First-principles data

When the (101) surface of CsPbCl2Br (P4/mbm) (9.4 Å film) is calculated with SCAN+rVV10, the CBM depth below vacuum is 2.7 eV.
We ran DFT (PBEsol) on Sr2PdCuAs4 (Amm2) and found that its atomic volume is 21 Å^3/atom.
We ran HISS on a (100) slab of tetragonal BaAg2BSe4 (I-42m) (10.2 Å film) and found that its calculated bandgap is 0.0 eV.
We ran r2SCAN+D3(BJ) on an arsenic-for-sulfur substitution (As_S) (next to 1 Hf and 2 Ta) in triclinic HfTa2Pt2S10 (P-1) (1 in 20) and found that its lattice parameter a is 3.496 Å, its cell length b is 6.767 Å, its cell parameter along the c axis is 13.28 Å, its ⟨d⟩ from the doped site to its 3 NNs is 2.570 Å and its per-atom volume change ΔV/V0 is 0.642 %.
When a (100) slab of tetragonal Cs2CuAuCl2Br4 (I4/mmm) (14.9 Å film) is calculated with DFT (PBEsol), the CBM depth below vacuum is 5.1 eV.
When a (100) slab of orthorhombic Ta2VRu5 (Pbam) (5.3 Å film) is calculated with PET-OMat-S (machine-learned potential), the surface energy per unit area is 2.8 J/m2.
When a (11-20)-oriented film of ScAuIn (about 9 Å thick, with Al for the outermost In) is calculated with r2SCAN meta-GGA, the workfunction is 4.3 eV.
When a cadmium-for-bismuth substitution (Cd_Bi) in tetragonal Pt5InBi (P4/mmm) (1 in 4) is calculated with MS-B86bl (remark: doubtful: it includes the strain energy of another functional's geometry), the substitution energy E_sub is 0.4 eV.
When a (100) slab of tetragonal Pt8Ag (I4/mmm) (20.2 Å film) is calculated with DFT (PBEsol), the workfunction is 5.6 eV.
We ran HSE06 hybrid DFT on a (110) film of Sr2CaMg3 (about 9 Å thick (on the ordered crystal's own axes), with Ba for the outermost Ca) and found that its calculated bandgap is 0.0 eV.
We ran HSE06 hybrid DFT on a neutral silver vacancy defect (v_Ag) (site 4 of 7) in orthorhombic PtPdAg14 (Amm2) (32-atom cell) and found that its near-Fermi-level density of states (DOS, window half-width ≈ 0.4 eV) is 0.254 states/eV per atom.
When a neutral iridium vacancy defect (v_Ir) (next to 12 Ir) in cubic RuIr7 (Fm-3m) (32-atom cell, Ir-rich) is calculated with PET-OMat-S (machine-learned potential), the defect formation energy is 1.8 eV.
When Au substituting for Pt in Zr4PtGa3 (Pmm2) (1 in 4) is calculated with DFT (PBEsol), the substitution energy E_sub is 1.0 eV.
We ran MS0 on a neutral scandium vacancy defect (v_Sc) (site 1 of 2) in monoclinic Y2Sc3GaN6 (C2/m) (36-atom cell) (remark: doubtful: the moment doesn't fit the electron count, so bands are partly filled on this k-mesh) and found that its total magnetization of the cell is 2.341 μ_B and its highest spin magnetic moment among all atomic sites is 0.264 μ_B.
We ran DFT (PBEsol) on Zn substituting for Mn (next to 1 Fe, 8 Ni and 3 Pt) in Mn3FePt2Ni6 (Pmm2) (1 in 6) and found that its lattice parameter a is 3.562 Å, its cell length b is 5.130 Å, its cell parameter along the c axis is 7.757 Å, its ⟨d⟩ from the doped site to its 12 NNs is 2.573 Å and its per-atom volume change ΔV/V0 is -0.086 %.
We ran HSE06 hybrid DFT on a (001) slab of tetragonal ZrTiSi (I4/mmm) (14.7 Å film) and found that its calculated bandgap is 0.0 eV.
When orthorhombic Sc6Ag5Sn (Immm) is calculated with DFT (PBEsol), the Debye temperature from elastic wave velocities is 272.7 K.
We ran HSE06 hybrid DFT on Sr8SiGe3O16 (P1) and found that its average nearest-neighbor distance around Ge (CN = 4) is 1.753 Å.
When a (100)-oriented film of YAuCuSi2 (about 10 Å thick) is calculated with HSE06 hybrid DFT, the workfunction is 4.2 eV.
When FeCo7 (Fm-3m) is calculated with DFT (PBEsol), the near-Fermi-level density of states (DOS, window half-width ≈ 0.4 eV) is 1.131 states/eV per atom, the spin polarization near EF is -48.58 % and the highest spin magnetic moment among all atomic sites is 2.531 μ_B.
We ran HSE06 hybrid DFT on the (110) surface of TaIrSi (Pnma) (4.9 Å film) (remark: doubtful: it includes the strain energy of another functional's geometry) and found that its surface energy per unit area is 2.6 J/m2.
We ran r2SCAN meta-GGA on orthorhombic TiAl5 (Cmmm) and found that its E_form is -0.2 eV per atom.
When a (110) slab of cubic MgFeIr2 (Fm-3m) (8.5 Å film) is calculated with PBEsol+DMFT, the maximum long-time d-shell magnetic moment in the paramagnetic phase is 2.631 μ_B and the largest equal-time local magnetic moment of any d shell is 2.849 μ_B.
We ran r2SCAN meta-GGA on the (110) surface of BaIr8P4 (I4/m) (14.6 Å film) and found that its surface energy per unit area is 1.9 J/m2.